Calculated properties

SrMo2Si2C (P4/mmm) / r2SCAN meta-GGA / ΔH$_{f}$: -0.31 eV/atom
PbIn$_{16}$Se$_{7}$S$_{16}$ (Cm, no. 8) / HSEsol / volume: 30.3 Å^3/atom
kappa-Ga$_{2}$O$_{3}$ / HSE06 hybrid DFT / calculated smallest valence-to-conduction band separation at the same k-point: 4.28 eV / density: 6.12 g cm⁻³ / decomposition energy ΔE$_{d}$ (compound minus competing phases): 21 meV/atom [experimental value: smallest direct gap = 4.9 eV (ε (κ)); Ga2O3 (α, R-3c): density = 6.4 g/cm³]
MnFeGe (P-62m, no. 189) / r2SCAN meta-GGA / B$_{0}$: 149 GPa
La2Th2UO10 (R-3m) / r2SCAN meta-GGA / net magnetization: 0.00 μB per atom
TiVN (P4/nmm, no. 129), (001) slab, slab: large / RPBE / E$_{ad}$ of H using RPBE: 0.33 eV / E$_{ad}$ of S using RPBE: 0.27 eV / hydrogen adsorption energy minus sulfur adsorption energy calculated with the RPBE functional: 0.05 eV
CeZnAsN (P4/nmm, no. 129) / r²SCAN+rVV10 / volume: 17.6 Å^3/atom
Tl$_{2}$C$_{2}$O$_{4}$ (Pbam, no. 55), (001) slab / r²SCAN+rVV10 / surface energy γ: 0.30 J m-2
Cs$_{3}$Sc$_{3}$Te$_{2}$Se$_{4}$ (P-3m1, no. 164) / r²SCAN+rVV10 / ΔH$_{f}$: -1.72 eV/atom
PtB (P6$_{3}$/mmc, no. 194) / r2SCAN meta-GGA / ΔH$_{f}$: 0.06 eV/atom
Ti$_{8}$Co$_{15}$Si$_{8}$ (F-43m, no. 216), (111) slab / r2SCAN meta-GGA / surface energy γ: 2.51 J m-2
BaGaThN$_{3}$ (C2/c, no. 15) / r²SCAN+rVV10 / volume: 16.3 Å^3/atom
GeTa$_{4}$Te$_{4}$ (Ibam, no. 72) / HSE06 hybrid DFT / calculated band gap: 0.00 eV
Gd$_{3}$MgAlSi$_{3}$O$_{10}$N$_{2}$ (I4$_{1}$/a, no. 88) / r2SCAN meta-GGA / ΔH$_{f}$: -3.03 eV/atom
LiSr$_{4}$SiS$_{4}$ (Pban, no. 50) / HSE06 hybrid DFT / calculated smallest valence-to-conduction band separation at the same k-point: 1.83 eV
MgZrAl$_{2}$ (P4/mmm, no. 123), (211) slab / r2SCAN meta-GGA / WF: 3.84 eV
K3SbSe3 (P213), (210) surface / r²SCAN+rVV10 / surface energy γ: 0.37 J m-2
SrNiGa$_{2}$Ge (I4mm, no. 107), (103) slab, NM calculation / r2SCAN meta-GGA / surface energy γ: 0.99 J m-2
NdCu2O4 (C2/c) / HSE06 hybrid DFT (remark: 4f levels left out) / calculated smallest valence-to-conduction band separation at the same k-point: 1.86 eV
LaMn$_{3}$Fe$_{4}$O$_{12}$ (Im-3, no. 204) / r²SCAN+U, with faces that a learned potential relaxed and DFT didn't / E$_{form}$ of a 5 nm particle from MLFF-relaxed slabs not re-relaxed in DFT: -1.980 eV/atom
ScTi2Ru4Bi (I4/mmm), (211) surface / GGA-PBEsol / surface energy γ: 2.09 J m-2
NdPt3Be2 (Pnma) / r2SCAN meta-GGA (remark: 4f moments left out) / net magnetization: 0.00 μB per atom
RbSrAuTe (P4/mmm, no. 123) / r²SCAN+rVV10 / net magnetization: 0.00 μB per atom
RbHf$_{4}$Ta$_{2}$N$_{9}$ (Cmmm, no. 65) / r2SCAN meta-GGA / volume: 13.2 Å^3/atom
RbCu$_{3}$Al$_{4}$O$_{8}$ (R-3m, no. 166) / r2SCAN meta-GGA / calculated band gap: 1.69 eV
Pt2PbTe (R3m) / r2SCAN meta-GGA / volume: 23.9 Å^3/atom
MnFe$_{4}$NiAl$_{4}$ (R3m, no. 160) / r2SCAN meta-GGA / net magnetization: 1.31 μB per atom
AgCuInGaS$_{4}$ (I-4, no. 82) / r²SCAN+rVV10 / ΔH$_{f}$: -0.63 eV/atom
Cs$_{3}$LaThSnS$_{6}$ (P6$_{3}$22, no. 182) / r²SCAN+rVV10 / density: 4.76 g cm⁻³ / decomposition energy ΔE$_{d}$ (compound minus competing phases): 21 meV/atom / cohesive energy of the solid: 4.70 eV/atom
MgInAlSiO6 (P21) / r2SCAN meta-GGA / ΔH$_{f}$: -2.69 eV/atom
Zn$_{4}$PS$_{2}$Br (Pc, no. 7), (110) slab / r2SCAN meta-GGA / surface energy γ: 0.39 J m-2
Ra2Ba2O(O2)3 (C2/m) / r²SCAN+rVV10 / density: 6.97 g cm⁻³ / decomposition energy ΔE$_{d}$ (compound minus competing phases): 12 meV/atom / cohesive energy of the solid: 4.73 eV/atom